DFT results

1. Ga₂ZnPt₂La (No. 164): r²SCAN Fermi-level density of states g(EF) in the presence of SOC 0.50 per eV per atom
2. Ba2In2Bi2Sb (C2/m): r2SCAN+rVV10 Fermi-level density of states g(EF) in the presence of SOC 0.31 per eV per atom
3. Al₈W₃ (No. 12): r²SCAN Fermi-level density of states g(EF) in the presence of SOC 0.07 per eV per atom, cohesion energy calculated with SO coupling 4.87 eV/atom
4. Y2Pd3Pt3 (Pmmm): r²SCAN Fermi-level density of states g(EF) in the presence of SOC 0.57 per eV per atom